DFT results

We ran r2SCAN on hexagonal Hf6NiSi2 [#189] and found that its interband part of Im ε(ω) at a photon energy of 3 eV is 14 and its interband part of Im ε(ω) at a photon energy of 5 eV is 8.6. We ran r2SCAN+U on monoclinic Y2CoAlO6 [#14] and found that its energy offset between the first and second valence bands is 0.00 eV. We ran r2SCAN on orthorhombic MgRhIr2 [#44] and found that its Fermi-level density of states is 0.47 per eV per atom. When tetragonal CaMo2Si2C [#123] is calculated with r2SCAN, the calculated band gap is 0.00 eV. When orthorhombic PdPtAuTe4 [#74] is calculated with r2SCAN+rVV10, the number of electrons in occupied 5s states per Te atom is 1.9, the normalized first moment of the occupied Te 5s projected density of states about EF is -12.00 eV, the number of electrons in occupied 5p states per Te atom is 4.2 and the normalized first moment of the occupied Te 5p projected density of states about EF is -3.77 eV. When C35H24N2O14Rh2 [P-1] is calculated with HSE06, the calculated smallest direct gap is 2.82 eV and the calculated band gap with SOC is 2.77 eV. When hexagonal BaAg3Zn [#194] is calculated with r2SCAN, the Ba-5d N(EF) per eV per Ba atom is 0.65, the Ag-4d N(EF) per eV per Ag atom is 0.031 and the Zn-3d N(EF) per eV per Zn atom is 0.008. When orthorhombic barium zincate [#62] is calculated with r2SCAN, the abs(CQ) for Zn is 28.6 MHz and the Zn NQR frequency ν_NQR (highest line) is 8.35 MHz. When tetragonal LaRh4B4 [#86] is calculated with r2SCAN, the number of electrons in occupied 2p states per B atom is 2.4 and the normalized first moment of the occupied B 2p projected density of states about EF is -4.52 eV. We ran r2SCAN on trigonal KAgTeF6 [#143] and found that its electric field gradient Vzz at Te is -29.5 ×10²¹ V/m² and its (Vxx − Vyy)/Vzz at the Te site is 0.00. We ran r2SCAN on Rh3Be5 [Cmmm] and found that its interband part of Im ε(ω) at a photon energy of 3 eV is 16 and its interband part of Im ε(ω) at a photon energy of 5 eV is 6.5. When Ba2Au4AlSi3 [P-4m2] is calculated with r2SCAN, the average QTAIM atomic volume of Ba is 24.1 Å³, the average QTAIM atomic volume of Au is 26.2 Å³, the average QTAIM atomic volume of Al is 9.8 Å³ and the average QTAIM atomic volume of Si is 17.4 Å³. We ran r2SCAN on monoclinic K3Sr2RhO6 [#12] and found that its electric field gradient Vzz at Sr is 9.58 ×10²¹ V/m², its (Vxx − Vyy)/Vzz at the Sr site is 0.06, its abs(CQ) for Sr is 70.6 MHz, its Sr NQR frequency ν_NQR (highest line) is 11.8 MHz, its electric field gradient Vzz at Rh is 13.8 ×10²¹ V/m² and its (Vxx − Vyy)/Vzz at the Rh site is 0.07. When the 193Ir nuclear gamma resonance (NGR) spectrum of monoclinic CrRh3Ir2 [#11] is calculated with r2SCAN, the mean IS (vs. metallic Ir) is 0.81 mm/s. When hexagonal Y6FeGa2 [#189] is calculated with r2SCAN, the B0 is 56 GPa. We ran r2SCAN on MnGa [I41/amd] and found that its Mn-3d N(EF) per eV per Mn atom is 0.37, its Ga-4s N(EF) per eV per Ga atom is 0.025 and its Ga-4p N(EF) per eV per Ga atom is 0.16. When orthorhombic AuTaS3 [#62] is calculated with r2SCAN, the Ta–S nearest-neighbor distance is 2.29 angstrom and the Au–S nearest-neighbor distance is 2.42 angstrom. We ran r2SCAN on tetragonal SrYIn6 [#123] (remark: metallic, and in good metals electrons carry most of the heat) and found that its K/G is 1.78, its longitudinal sound velocity is 3.47 km/s, its shear wave velocity is 1.96 km/s, its average sound speed v_avg is 2.18 km/s, its ΘD is 219 K and its lower limit of lattice thermal conductivity is 0.47 W/m-K. When rhombohedral CaHfZn17 [#160] is calculated with r2SCAN, the absorption cross section per particle volume (C_abs/V) for a small sphere immersed in water, 400 to 700 nm is 9.1 μm²/μm³ and the absorption cross section per particle volume (C_abs/V) for a small sphere immersed in water, 700 to 1350 nm is 3.9 μm²/μm³. We ran r2SCAN on Pt3In2Bi [Cmcm] and found that its abs(CQ) for Bi is 35.5 MHz and its Bi NQR frequency ν_NQR (highest line) is 5.41 MHz. When hexagonal MgAgGa [#187] is calculated with r2SCAN, the color coordinate L* is 88, the CIELAB a* (+ red, − green) is -2, the b* value is -4 and the C* (CIELAB color) is 5. When trigonal RbFeOsO6 [#149] is calculated with r2SCAN+U, the E_f is -1.38 eV/atom. When Pb2ZrTiO6 [P4mm] is calculated with r2SCAN, the mh* (ab plane) is 0.50 m_0 and the hole effective mass along the c axis is 1.2 m_0. We ran r2SCAN on monoclinic Na3Y2ScS6 [#12] and found that its electron effective mass m* is 0.68 m_0. When Ta3V3B4 [Amm2] is calculated with r2SCAN, the color coordinate L* is 77, the CIELAB a* (+ red, − green) is 1, the b* value is 3 and the C* (CIELAB color) is 3. When tetragonal Ba2Pt4InSb3 [#115] is calculated with r2SCAN, the abs(CQ) for In is 75.1 MHz and the In NQR frequency ν_NQR (highest line) is 12.5 MHz. When orthorhombic CaLaPt2In4 [#38] is calculated with r2SCAN, the maximum ρλ over the transport axes is 21.1 ×10⁻¹⁶ Ω m². When orthorhombic CaYCuAu [#38] is calculated with r2SCAN, the color coordinate L* is 81, the CIELAB a* (+ red, − green) is 1, the b* value is 13 and the C* (CIELAB color) is 13. We ran r2SCAN+rVV10 on triclinic CuC3H6S3I [#2] and found that its elastic shear modulus is 6.5 GPa, its Young's modulus of elasticity is 16.9 GPa, its Poisson's ratio is 0.30, its ρ is 2.67 g/cm³, its modulus of hydrostatic compression is 14.0 GPa and its universal elastic anisotropy (AU) is 2.4. When tetragonal LaSnTe [#129] is calculated with r2SCAN+rVV10, the maximum ρλ over the transport axes is 40.8 ×10⁻¹⁶ Ω m². We ran r2SCAN+U on monoclinic Sr8Fe2Ru2O13 [#12] and found that its Fe–O nearest-neighbor distance is 1.85 angstrom, its Ru–O nearest-neighbor distance is 1.90 angstrom and its Sr–O nearest-neighbor distance is 2.47 angstrom. We ran r2SCAN+rVV10 shifted to the HSE06 gap on monoclinic In2HfSe3 [#11] and found that its n(0) is 3.60, its optical dielectric constant is 13.0, its RI at 589 nm is 4.36, its optical anisotropy Δn in the long-wavelength limit is 0.305, its double refraction for 589 nm light is 0.924 and its direct absorption onset at α = 1 μm⁻¹ is 0.73 eV.